RPBE//r2SCAN+rVV10 run on initially bare amorphous HfO2, after adsorbing 10.0 HF per nm², reaction HF(g) → HF(surface, split or whole), 1.20 nm² cell (remark: not checked against measurements; a rebuilt layer, which a real surface needn't reach; one patch of a glass that a learned potential made) finished: mean reaction energy (from zero up to this coverage) = -1.01 eV, mean reaction energy (from 7.5 per nm² up to this coverage) = -0.62 eV
r2SCAN ΔSCF on r2SCAN+rVV10 geometries run on α-cristobalite SiO2(101) surface with 4.9 single silanol groups per nm², Al atom (bonded to Cl, and to O of the surface) of intact adsorbed AlCl, coverage 0.61 per nm² (remark: its lab check passed, but had no case like this; its calibration, in a metal, may not carry over; at best metastable, as a reacted form is lower) finished: core-level Al 2p3/2 binding energy (from the vacuum level of the adsorbate-free surface, calibrated to one measured line) = 79.97 eV
transition-state theory on optB88-vdW//r2SCAN+rVV10 run on clean Ru(0001), reaction Hf(OtBu)4 → C16H35HfO4* + H* (by C-H scission; Hf(OtBu)4 = tetrakis(tert-butoxo)hafnium) at a full inhibitor layer of aniline (bound by aniline → C6H6N* + ½ H2; 1.9 per nm²), 1.57 nm² cell, gas at 10 Pa (remark: not checked against measurements; assumes that the H is carried off; with estimated vibrations) finished: log10 of the net rate per site in s⁻¹, ignoring competing reactions (150 °C) = -1.6, log10 of the net rate per site in s⁻¹, ignoring competing reactions (250 °C) = -2.0, log10 of the net rate per site in s⁻¹, ignoring competing reactions (350 °C) = -2.6
ωB97M-V//ωB97X-D3(BJ) run on gaseous CF3CH2, name: 2,2,2-trifluoroethyl radical finished: C 2p share of the extra electron's orbital in the relaxed anion = 85 %, F 2p share of the extra electron's orbital in the relaxed anion = 8 %, C 2s share of the extra electron's orbital in the relaxed anion = 5 %, root-mean-square radius of the extra electron's orbital in the relaxed anion = 1.4 Å
HSE06 on r2SCAN geometries run on amorphous InGaZnO4 of low density (5.53 g/cm³), O atom (neighbours Zn at 1.87 Å (which has 4 O), In at 2.05 Å (4 O), In at 2.10 Å (3 O); 2.97 Å from the defect) at an O vacancy holding one H (charge 0; as H on metal; the missing O was bonded to 1 In, 1 Ga and 2 Zn; nearest metals Ga at 1.9 Å, Zn at 2.0 Å, In at 2.2 Å, Zn at 2.7 Å and Ga at 3.5 Å) (remark: not checked against measurements; a learned potential made the glass; it may ionize in a larger cell; this form is never the stable one in HSE06) finished: isotropic ¹⁷O hyperfine coupling = -62.2 MHz, principal ¹⁷O hyperfine value (smallest in size) = -52.1 MHz, principal ¹⁷O hyperfine value (middle in size) = -52.4 MHz, principal ¹⁷O hyperfine value (largest in size) = -82.2 MHz
r2SCAN ΔSCF on r2SCAN+rVV10 geometries run on am-Al2O3 with a surface OH concentration of 7.2 per nm², C atom (bonded to 2 H, N and C) of intact adsorbed BuNH2, coverage 0.90 per nm² (remark: one small patch, and a learned potential made the glass; the surface is metastable, as it has a lower form) finished: core-level C 1s binding energy (from the vacuum level of the adsorbate-free surface, calibrated to one measured line) = 291.71 eV
B2GP-PLYP-D3(BJ)//ωB97X-D3(BJ) run on gas-phase dissociative ionization e⁻ + styrene → C8H7⁺ (SMILES [CH]=Cc1ccccc1) (rearranged) + H + 2 e⁻ (remark: this method's mean absolute error is over its lab check's limit) finished: thermochemical threshold energy at 0 K = 10.94 eV
RPBE//r2SCAN+rVV10 run on HfF4(100) facet, reaction Hf(NMe2)3* + F* + Ga(NMe2)3(g) → Hf(NMe2)4* + GaF(NMe2)2(g) at a top Hf atom (originally bonded to 6 F), 1.52 nm² cell (remark: not checked against measurements; a state may be metastable) finished: reaction energy of the ligand's uptake = -0.47 eV
LAK on r2SCAN geometries run on amorphous InGaO_x (In/Ga = 1/2), In atom (bonded to 6 O at 2.09 to 2.49 Å), defect-free, quenched sample 1 (remark: such values missed their lab check, which had only other elements; a learned potential made the glass) finished: quadrupole coupling C_Q of ¹¹⁵In = -282 MHz
r2SCAN+rVV10 run on clean (001) surface of silicon with 2×1 periodicity, reaction SiH2Cl2(g) → SiH2Cl* + Cl* (dissociative adsorption; the two halves go to the two atoms of one dimer) at whichever two nearby dimer atoms give the lowest path (bare Si and bare Si), 2.36 nm² cell finished: zero-point correction to the activation barrier (from the adsorbed state) = -0.01 eV, zero-point correction to the transition-state energy (relative to the separated reactants) = 0.01 eV, zero-point correction to the adsorption energy before reaction = 0.02 eV, zero-point correction to the reaction energy (from the separated reactants to the product) = 0.02 eV
r²SCAN run on amorphous Ga2O3, Ga atom (neighbours O at 1.84, 1.86, 1.86, 1.94 and 2.10 Å; nearest metal Ga at 2.87 Å; 4.7 Å from the defect) at an O vacancy holding one H (charge 0; as H on metal; the missing O was bonded to 3 Ga; nearest metals Ga at 1.4 Å, Ga at 1.8 Å, Ga at 2.6 Å, Ga at 3.4 Å and Ga at 3.5 Å) (remark: not checked against measurements; a learned potential made the glass; this method's Ga and In couplings were 30 to 70% too small in two measured radicals; the isotropic part lacks core polarization; this form is never the stable one in HSE06) finished: isotropic ⁶⁹Ga hyperfine coupling = 63.4 MHz, principal ⁶⁹Ga hyperfine value (smallest in size) = 60.5 MHz, principal ⁶⁹Ga hyperfine value (middle in size) = 60.6 MHz, principal ⁶⁹Ga hyperfine value (largest in size) = 69.0 MHz
harmonic transition-state theory on RPBE//rev-vdW-DF2 run on reaction Hacac* → acac* + H* on Si-terminated PtSi(011) (axes b < a < c), Hacac: acetylacetone (enol), acac: acetylacetonate finished: log10 of the forward rate constant in s⁻¹ (200 °C) = 6.0, log10 of the forward rate constant in s⁻¹ (300 °C) = 7.4, log10 of the forward rate constant in s⁻¹ (400 °C) = 8.4, log10 of the backward rate constant in s⁻¹ (300 °C, per site at unit coverages) = -0.6, log10 of the reaction probability per collision from the gas (300 °C) = -5.2
r2SCAN-D4//PBE0-D3(BJ) run on gas-phase reaction Al(dmap)(CH3)2 → Al(CH3NCH2CH(CH3)O)(CH3)2 + CH3, dmap: 1-dimethylamino-2-propoxide (remark: not checked against measurements) finished: reaction enthalpy at 298 K = 280.9 kJ/mol
r²SCAN run on amorphous InZnO_x (In/Zn = 1/1), In atom (bonded to 6 O; 3.73 Å from the defect) at an O vacancy holding one H (charge +1; as H on metal; the missing O was bonded to 4 In; nearest metals In at 2.1 Å, In at 2.1 Å, In at 2.4 Å, In at 2.5 Å and In at 3.6 Å) (remark: such values missed their lab check, which had only other elements; a learned potential made the glass) finished: quadrupole coupling C_Q of ¹¹⁵In = 159 MHz, field-gradient asymmetry η = 0.87
GGA-PBEsol run on polar o-phase (Pca21) ZrO2 containing uncompensated O vacancies at a site concentration of 4.69%, stress-free, Zr32O61 cell, single domain, axis 1 the long one and 3 along the polarization as counted from fluorite (remark: not checked against measurements) finished: piezoelectric constant e33 = -2.12 C/m², piezoelectric constant e31 = -1.28 C/m², piezoelectric constant e32 = -1.69 C/m², piezoelectric constant e15 = -0.22 C/m², piezoelectric constant e24 = 0.74 C/m²
scalar-relativistic r2SCAN run on Ti–Zr pair (neutral atoms, isolated), lowest electronic state found, classical scattering by the repulsive part of the potential, Zr striking Ti at rest, by laboratory energy (remark: not checked against measurements) finished: nuclear stopping cross section (at 291 eV) = 506 eV Å², nuclear stopping cross section (at 872 eV) = 956 eV Å², nuclear stopping cross section (at 2906 eV) = 1720 eV Å², nuclear stopping cross section (at 8717 eV) = 2540 eV Å²